First-principles data

compound	symmetry	case	theory	remark	result
rhombohedral AlLaO3	-	vacancy–hydrogen defect pair (V_O–H_i)	HSE06	the atom fills the vacancy	Eb for EF = Ev + Eg/2 (isolated defects minus complex) 1.71 eV; Eb for n-type limit, EF = Ec (isolated defects minus complex) 1.37 eV; Eb for neutral pair from neutral constituents (isolated defects minus complex) 3.58 eV
low quartz (SiO2)	-	aluminum–carbon defect pair (Al_Si–C_O)	r2SCAN	Al_Si–C_O(-1) is lower with its parts further apart	Eb for (Al_Si-C_O)′ formed from Al_Si′ + C_O^× (isolated defects minus complex) -0.44 eV
monoclinic ZrO2	-	germanium–silicon defect pair (Ge_Zr–Si_Zr)	HSE06	some electrons of Ge_Zr–Si_Zr(-4) may be the host's own; some electrons of Si_Zr(-2) may be the host's own; a level of Ge_Zr–Si_Zr may be missing	Eb for (Ge_Zr-Si_Zr)′′′′ formed from Ge_Zr′′ + Si_Zr′′ (isolated defects minus complex) -0.28 eV
β-Ga2O3	-	vacancy–vacancy defect pair (V_O–V_O)	r2SCAN	-	Eb for (V_O-V_O)^•• formed from V_O^× + V_O^•• (isolated defects minus complex) 0.55 eV; Eb for (V_O-V_O)^× formed from V_O^× + V_O^× (isolated defects minus complex) 0.14 eV
α-Al2O3	-	chlorine–hafnium defect pair (Cl_O–Hf_Al)	HSE06	-	Eb for p-type limit, EF = Ev (isolated defects minus complex) -0.47 eV; Eb for EF = Ev + Eg/2 (isolated defects minus complex) -0.47 eV
alpha-quartz GeO2	-	phosphorus–hydrogen defect pair (P_Ge–H_i)	HSE06	the host may rearrange around P_Ge–H_i(0); the host may rearrange around P_Ge(-1); the host may rearrange around H_i(-1)	Eb for n-type limit, EF = Ec (isolated defects minus complex) 0.63 eV
diamond cubic Si	Fd-3m, no. 227	indium–tin defect pair (In_Si–Sn_Si)	r2SCAN	-	Eb for (In_Si-Sn_Si)′ formed from In_Si′ + Sn_Si^× (isolated defects minus complex) -0.12 eV
2H-MoS2	P6_3/mmc, no. 194	phosphorus–hydrogen defect pair (P_S–H_i)	r2SCAN	-	Eb for (P_S-H_i)^× formed from P_S′ + H_i^• (isolated defects minus complex) 1.71 eV
monoclinic HfO2	P21/c	Ba on Hf's site next to C on O's site	HSE06	the host may rearrange around Ba_Hf(0)	Eb for neutral pair from neutral constituents (isolated defects minus complex) 5.11 eV
cubic diamond (C)	-	arsenic–phosphorus defect pair (As_C–P_C)	HSE06	-	Eb for EF = Ev + Eg/2 (isolated defects minus complex) -2.92 eV
ZrSiO4	I41/amd	F on O's site next to F on O's site	PBE0	-	Eb for (F_O-F_O)^•• formed from F_O^• + F_O^• (isolated defects minus complex) -0.25 eV